{"formula": "double perovskite Ba2YSbO6", "case": "lanthanum-on-barium substitution", "xc": "r2SCAN with HSE06 band edges", "zero-phonon line for hole capture in charge state -1 [eV]": 4.05, "lattice reorganization energy λ (h⁺ capture, initial q = -1) [eV]": 1.31, "avg. phonon energy (h⁺ capture at q = -1) [meV]": 61, "lower limit on the Huang–Rhys factor for hole capture by a center of charge -1": 21.6, "classical hole capture barrier (q = -1) [eV]": 1.43, "luminescence band maximum for radiative capture of a hole by the defect with charge -1 [eV]": 2.74}
{"formula": "hexagonal InGaO3", "sg": "P63/mmc", "case": "N on O's site, site 2b at 0 0 0.25", "xc": "DFT-HSE06", "zero-phonon line for hole capture in charge state -1 [eV]": 2.73, "lattice reorganization energy λ (h⁺ capture, initial q = -1) [eV]": 1.46, "avg. phonon energy (h⁺ capture at q = -1) [meV]": 46, "lower limit on the Huang–Rhys factor for hole capture by a center of charge -1": 31.8, "classical hole capture barrier (q = -1) [eV]": 0.27, "luminescence band maximum for radiative capture of a hole by the defect with charge -1 [eV]": 1.27}
{"formula": "cesium sodium erbium chloride (Cs2NaErCl6)", "sg": "Fm-3m, No. 225", "case": "magnesium-on-erbium substitution", "xc": "r2SCAN+rVV10 with HSE06 band edges", "remark": "further charges may be stable", "ZPL energy for electron capture by the 0 charge state [eV]": 4.68, "reorganization energy for electron capture by the q = 0 defect [eV]": 1.77, "mean phonon energy ħω for electron capture at q = 0 [meV]": 28, "lower bound on the Huang–Rhys factor S for electron capture in charge state 0": 62.5, "classical energy barrier to non-radiative electron capture by the defect in charge state 0 [eV]": 1.20, "peak emission energy E_em for electron capture at charge 0 (if radiative) [eV]": 2.91}
{"formula": "YZnAsO", "sg": "P4/nmm, No. 129", "case": "oxygen on the arsenic site", "xc": "r2SCAN with HSE06 band edges", "zero-phonon line for hole capture in charge state 0 [eV]": 1.15, "lattice reorganization energy λ (h⁺ capture, initial q = 0) [eV]": 0.93}
{"formula": "Ge3SiO8", "sg": "P3221, No. 154", "case": "oxygen-site vacancy, Wyckoff position 6c at (0.19, 0.55, 0.92)", "xc": "DD-RSH-CAM", "remark": "further charges may be stable", "zero-phonon line for hole capture in charge state -1 [eV]": 7.88, "lattice reorganization energy λ (h⁺ capture, initial q = -1) [eV]": 1.69, "avg. phonon energy (h⁺ capture at q = -1) [meV]": 65, "classical hole capture barrier (q = -1) [eV]": 5.67, "luminescence band maximum for radiative capture of a hole by the defect with charge -1 [eV]": 6.19, "emission FWHM at 300 K for hole capture in charge state -1 [eV]": 0.85}
{"formula": "Cu2MgSiSe2S2", "sg": "Fmm2", "case": "V on Mg's site", "xc": "r2SCAN with HSE06 band edges", "remark": "further charges may be stable", "ZPL energy for electron capture by the +1 charge state [eV]": 1.77, "reorganization energy for electron capture by the q = +1 defect [eV]": 0.28, "mean phonon energy ħω for electron capture at q = +1 [meV]": 33, "lower bound on the Huang–Rhys factor S for electron capture in charge state +1": 8.7, "classical energy barrier to non-radiative electron capture by the defect in charge state +1 [eV]": 1.94, "peak emission energy E_em for electron capture at charge +1 (if radiative) [eV]": 1.49}
{"formula": "Mg2(SeO3)F2", "sg": "Pnma, No. 62", "case": "sulfur-on-fluorine substitution", "xc": "r2SCAN with HSE06 band edges", "ZPL energy for electron capture by the 0 charge state [eV]": 3.06, "reorganization energy for electron capture by the q = 0 defect [eV]": 0.90, "mean phonon energy ħω for electron capture at q = 0 [meV]": 69, "lower bound on the Huang–Rhys factor S for electron capture in charge state 0": 13.0, "classical energy barrier to non-radiative electron capture by the defect in charge state 0 [eV]": 1.31, "peak emission energy E_em for electron capture at charge 0 (if radiative) [eV]": 2.17}
{"formula": "2H-MoTe2", "sg": "P63/mmc, No. 194", "case": "rhenium-on-molybdenum substitution", "xc": "r2SCAN+rVV10 with HSE06 band edges", "zero-phonon line for hole capture in charge state 0 [eV]": 0.89, "lattice reorganization energy λ (h⁺ capture, initial q = 0) [eV]": 0.22, "avg. phonon energy (h⁺ capture at q = 0) [meV]": 14, "lower limit on the Huang–Rhys factor for hole capture by a center of charge 0": 15.1, "classical hole capture barrier (q = 0) [eV]": 0.52, "luminescence band maximum for radiative capture of a hole by the defect with charge 0 [eV]": 0.67}